Computed values

compound, space group, system, theory, remark, result
electron-impact cracking of HOCl gas to ClO⁺ + H + 2e⁻, -, -, r²SCAN-D4//ωB97X-D3(BJ), not checked against measurements, 0 K thermochemical limit for the reaction 14.43 eV
gas-phase reaction RuCpEt(CO)2 + HF → RuEtF(CO)2 + CpH, -, -, transition-state theory on PBE0-D3(BJ), not checked against measurements; the saddle lies below the separated products; the barrier from the reactants' complex may be much higher, log10 k_eff (s⁻¹) per molecule at 100 Pa co-reactant pressure and 200 °C -7.7; log10 k_eff (s⁻¹) per molecule at 100 Pa co-reactant pressure and 300 °C -6.0; log10 k_eff (s⁻¹) per molecule at 100 Pa co-reactant pressure and 400 °C -4.7
N vacancy near the interface of Si3N4 on the polar faces of Al0.25Ga0.75N, -, "1.4 Å into the amorphous Si3N4 from interface 2, the N face, (000-1), of Al0.25Ga0.75N against Si3N4, total charge +2, reaction: H in the N vacancy → the vacancy + H on a nearby anion", r²SCAN + transition-state theory with a kT/h prefactor, one path at one site in one model; not checked against measurements, base-10 logarithm of the zero-point-corrected forward rate in s⁻¹ at 125 °C 0.5; base-10 logarithm of the zero-point-corrected forward rate in s⁻¹ at 400 °C 5.8; log10 of the ZPE-corrected reverse rate constant in s⁻¹ at 125 °C -15.8; log10 of the ZPE-corrected reverse rate constant in s⁻¹ at 400 °C -3.9
"t-Hf0.5Zr0.5O2 (101) slab in vacuum (P42/nmc, 6 cation layers)", -, "indexing cell: 3.6 × 3.6 × 5.2 Å, cation order: alternating Hf/Zr planes, H2O coverage: 2 per 45 Å² cell on each face", one-shot HSE06 on r²SCAN+rVV10 orbitals and geometries, the same calculation in r2SCAN+rVV10 missed its lab check, "surface formation energy (mean of both faces, relative to the crystal and free H2O at 0 K) 0.3 J/m^2; mean H2O uptake energy per molecule, relative to the adsorbate-free film (negative if downhill) -1.270 eV"
oxidation of the Ge–Ge bond in the Ge model cluster GeH(OH)2-GeH3 by aqueous H2O2, -, "reactants plus 3 explicit H2O, etchant conc. 1 M, multistep oxidative route", ωB97M-V/SMD//B3LYP-D4, this method missed its lab check; the change with temperature is unreliable; a lower path may exist; ωB97M-V's barriers for Ge and SiGe are far above those from measured etch rates, maximum Gibbs energy rise from the reactants or any minimum to a later transition state at 80 °C 151.1 kJ/mol; per-bond log10 TST rate (rate in s⁻¹) for 1 M etchant at T = 80 °C -9.5
gas-phase ion-pair formation e⁻ + Si(iBu)F3 → SiF3⁻ + iBu⁺ (rearranged) + e⁻, -, -, ωB97M-V//ωB97X-D3(BJ), not checked against measurements, 0 K thermochemical limit for the reaction 8.10 eV
"amorphous multicomponent oxide with In, Ga and Zn cations in a mole ratio of 4:2:3", -, "O atom (bonded to 1 In, 1 Ga and 1 Zn at 1.81 to 2.18 Å), pristine, quenched model 2", r²SCAN, such values missed their lab check; a learned potential made the glass, NQCC C_Q for ¹⁷O 4.00 MHz; asymmetry parameter η of the electric field gradient tensor 0.46
Ta6 cluster adsorbed on the clean (-111) surface of monoclinic HfO2, -, "most stable configuration found, no reaction with the surface", GGA-PBEsol, the same calculation in r2SCAN+rVV10 missed its lab check; rests on an intact structure that is metastable against reacting with the surface, "E_b = [n E_adatom/slab − E_cluster/slab − (n − 1) E_slab]/n 2.74 eV; dissociation energy for loss of one atom as an isolated adatom 3.17 eV; E_frag (4 + 2 atoms, fragments adsorbed) 4.12 eV"
β-trisilicon tetranitride, -, potassium dopant on a silicon site, DD-RSH-CAM, -, (-/2-) defect level above the top of the valence band 2.49 eV; (-/2-) defect level below the bottom of the conduction band 4.40 eV; (2-/3-) defect level above the top of the valence band 3.48 eV; (2-/3-) defect level below the bottom of the conduction band 3.40 eV
reaction 5 MoO2Br2(g) + 4 Si2Cl6(g) + 17 H2(g) → Mo5Si3(s) + 5 SiBr2Cl2(g) + 14 HCl(g) + 10 H2O(g), -, -, CCSD(T) with measured sublimation enthalpies and rev-vdW-DF2's formation energy of the solid, -, ΔH_rxn(298 K) -3.21 eV
single H atom inserted into amorphous WSi2, -, "in one cell, at the most stable site, with nearby atoms W 1.78, Si 1.79, Si 2.55 Å away", r²SCAN, a learned potential made the glass, AIM charge of H -0.49 e; approximate V̄_H per atom 1.8 Å3; max. host atom displacement (Si moves most) 1.11 Å
rutile TiO2 with 1 Si for Ti in 8 formula units, -, "(101) film clamped to the lattice of RuO2, space group P-1, the ideal rutile cell's axes", PBEsol on r²SCAN+rVV10 geometries, not checked against measurements, site-averaged aa component of the Ti Born effective charge tensor 6.05 e; average Born dynamical charge of Ti along b 5.83 e; site-averaged BEC of Ti along c 7.22 e; site-averaged aa component of the Si Born effective charge tensor 4.76 e; average Born dynamical charge of Si along b 4.64 e; site-averaged BEC of Si along c 5.31 e
the gas-phase abstraction MoOCl3 + CH3 → MoOCl2 + CH3Cl, -, -, PW6B95-D3(BJ)//ωB97X-D3(BJ), the same calculation in ωB97M-V missed its lab check on transition metals' reaction enthalpies, molar reaction enthalpy Δ_rH at T = 298 K -27.0 kJ/mol
COH on CsCl-type RuSi(110) terminated by both Ru and Si, -, -, optB88-vdW//rev-vdW-DF2, the same calculation in rev-vdW-DF2 missed its lab check, "formation energy relative to CH4(g), H2O(g) and H2(g) 2.02 eV"
amorphous phase of InGaZnO4 (270 K/ps quench), -, "In atom (neighbours O at 2.10, 2.11, 2.13 and 2.14 Å; nearest metal In at 3.12 Å; 2.18 Å from the defect) with the most spin in its sphere at an O vacancy (charge +1; the missing O was bonded to 2 In, 1 Ga and 1 Zn; nearest metals Ga at 1.9 Å, Zn at 2.0 Å, In at 2.2 Å, In at 2.3 Å and In at 3.7 Å)", LAK on r²SCAN geometries, a learned potential made the glass; it may ionize in a larger cell; this form is never the stable one in HSE06, spin-up minus spin-down s-electron count in the atomic PAW sphere 0.048 electrons; p component of the local spin magnetization in the PAW sphere 0.021 electrons; atomic d spin population ρ_d within the PAW radius 0.004 electrons
fully strained (unrelaxed in-plane) epitaxial Al layer on Rh(100), -, -, r²SCAN+rVV10, this method missed its lab check on wetting, "formation energy per atom of monolayer 1 relative to the unstrained bulk metal (negative = wetting) -1.46 eV; energy per atom to add ML 2, referenced to strain-free bulk metal -0.15 eV; energy per atom to add ML 3, referenced to strain-free bulk metal 0.01 eV; areal energy cost of depositing the first monolayer from the bulk metal (negative if favorable) -3.26 J/m^2; E_b per atom at 1 ML vs. free atoms (positive = bound) 5.20 eV; energy of the substrate-capped first monolayer relative to the uncapped overlayer, per film atom -0.46 eV"
Ir(111) with adsorbed SiClCH3, -, -, rev-vdW-DF2, this method missed its lab check, "formation energy relative to CH4(g), SiH4(g), HCl(g) and H2(g) -2.82 eV"
gas-phase reaction [Ge(NMe2)2]2 → 2 Ge(NMe2)2, -, -, a collision-limit estimate on PBE0-D3(BJ), not checked against measurements; at the collision or kT/h limit, "upper-bound log10 k(p→∞) at 400 °C, with k in s⁻¹ 13.1"
reaction (Cp)* → CHCHCHCHCH* on Si-terminated C49-TiSi2(021) (axes a < c < b), -, -, optB88-vdW//rev-vdW-DF2, not checked against measurements, ΔE_r (each adsorbed species calculated separately) -0.12 eV
amorphous Ga2O3, -, "O atom (bonded to 3 Ga at 1.83 to 2.00 Å), pristine, quenched model 4", HSE06 on r²SCAN geometries, such values missed their lab check; a learned potential made the glass, NQCC C_Q for ¹⁷O 6.28 MHz
wurtzite Zn0.67Mg0.33O with 16.7% Be on the cation sublattice, -, "stress-free, single Zn24Mg16Be8O48 special quasirandom structure, collective polarization reversal through the hexagonal-BN-like intermediate", GGA-PBEsol, the same calculation in r2SCAN+rVV10 missed its lab check; real films switch at far lower fields, "ideal coercive field from the steepest point of the switching energy profile, forward 16.5 MV/cm; backward intrinsic coercive field (maximum-slope estimate from the switching path) 16.5 MV/cm"
decomposition of surface-bound CH2CHCHCH2O to surface-bound CH2CHCHCH2 and oxygen adatom on Rh(111), -, -, harmonic transition-state theory on optB88-vdW//rev-vdW-DF2, the same calculation in rev-vdW-DF2 missed its lab check on barriers, "log10 of the forward rate constant in s⁻¹ at 200 °C 6.8; log10 of the forward rate constant in s⁻¹ at 300 °C 8.0; log10 of the forward rate constant in s⁻¹ at 400 °C 8.9; log10(k_rev/s⁻¹) at 300 °C, per site at unit coverages 2.3"
"Ru (0001), bare", -, "reaction [C4H7O]* + Hf(MeCp)2Me(OMe) → Me* + [C4H7O]Hf(MeCp)2(OMe)* (Hf(MeCp)2Me(OMe) = methoxo(methyl)bis(methylcyclopentadienyl)hafnium) at a full inhibitor layer of butanal (bound by butanal → C4H7O* + ½ H2; 3.8 per nm²), less one molecule per cell,, cell footprint 1.57 nm²", optB88-vdW//r²SCAN+rVV10, not checked against measurements, ΔE_r for forming the adsorbed products from the non-interacting reactants -1.68 eV
a single Cl adatom on monolayer WSe2, -, -, r²SCAN+rVV10, -, "nearest-neighbor Se distance at the saddle point of the minimum-barrier hop 3.05 Å; adatom height at the transition state of the easiest hop, relative to the clean surface's outermost atom 2.45 Å; Bader charge at the saddle point of the lowest-barrier hop -0.48 e; adatom spin moment magnitude (Hirshfeld) at the lowest-barrier hopping saddle point 0.36 μ_B"
dissociation of adsorbed CH3CCH into CH3CC* and H* on Si-terminated t-MoSi2(112) (tetragonal), -, -, optB88-vdW//rev-vdW-DF2, not checked against measurements; the surface itself rearranges, ΔE_r (each adsorbed species calculated separately) -0.28 eV
ScF3(100) slab at its fivefold-coordinated site, -, "reaction Sc(PMe3)2* + 3 F* → Sc vacancy + ScF3(PMe3)2(g) at a top Sc atom (originally bonded to 5 F), simulation cell with a 1.62 nm² cross-section parallel to the surface", HSE06-D3(BJ)//r²SCAN+rVV10, not checked against measurements; a state may be metastable; includes a rearrangement of the surface; the vacancy's form may be peculiar to r2SCAN+rVV10, energy required for desorption of the etch product 4.35 eV
"Ag_6 on F-terminated TiN(111), F filling every site of the next N layer", -, "most stable configuration found, no reaction with the surface", RPBE, "the same calculation in r2SCAN+rVV10 missed its lab check; a larger cell may hold a lower, longer shape; the program warned about an electronic state; an idealized termination", dissociation energy for loss of one atom as an isolated adatom 1.97 eV
"amorphous multicomponent oxide with In, Ga and Zn cations in a mole ratio of 3:1:2", -, "O atom (bonded to 2 In and 1 Zn; to 3 In and 1 Zn without the defect; 2.70 Å from the defect) at an O vacancy holding two H (charge 0; as two H on metals; the missing O was bonded to 1 In, 1 Ga and 2 Zn; nearest metals Zn at 1.9 Å, Ga at 1.9 Å, Zn at 2.2 Å, In at 2.8 Å and Ga at 3.4 Å)", r²SCAN, such values missed their lab check; a learned potential made the glass, NQCC C_Q for ¹⁷O 5.77 MHz; asymmetry parameter η of the electric field gradient tensor 0.13
gaseous SiHMe, -, name: hydrido(methyl)silicon, ωB97X-D3(BJ), -, Si partial atomic charge (Hirshfeld) 0.21 e; charge from Hirshfeld population analysis on the lone H bound to the central Si -0.11 e; total Hirshfeld charge of the methyl group -0.11 e
hafnium monosilicide, #62, 0.2 at% Si above stoichiometry, RPBE + transition-state theory with r²SCAN vibrations, the same calculation in r2SCAN missed its lab check on diffusion in compounds; a lower path may exist, "Arrhenius activation energy of the b-axis net-transport diffusion coefficient (not the tracer one) of Si at 300 °C 3.06 eV; log10 D_Si (cm²/s) at 100 °C, ∥ b, net transport, not tracer -47.3; log10 D_Si (cm²/s) at 300 °C, ∥ b, net transport, not tracer -32.9; log10 D_Si (cm²/s) at 400 °C, ∥ b, net transport, not tracer -28.9"
Al2Cl6 adsorbed on bare Cu(111), -, "coverage 1.14 per nm², intact", rev-vdW-DF2, "partly dissociated, with a bond stretched by over 18%; at best metastable, as a reacted form is lower in r2SCAN+rVV10", "min. d(Al–Cu), adsorbate Al to surface Cu 2.54 Å"
"amorphous multicomponent oxide with In, Ga and Zn cations in a mole ratio of 1:3:6", -, "O atom (bonded to 1 Ga and 4 Zn; 3.95 Å from the defect) at an O vacancy holding one H (charge +1; as H on metal; the missing O was bonded to 1 Ga and 3 Zn; nearest metals Zn at 1.8 Å, Zn at 1.9 Å, Zn at 2.3 Å, Ga at 2.8 Å and Zn at 3.3 Å)", r²SCAN, "not checked against measurements; a learned potential made the glass; without the cell's charged background, about 0.2 eV higher per unit of positive charge; with the core hole its sign may differ", "O 1s XPS binding energy shift (initial-state approximation) referenced to the mean of all O sites in the defect-free film -0.30 eV; O 1s binding energy shift in the initial-state approximation, relative to the same atom without the defect 0.08 eV"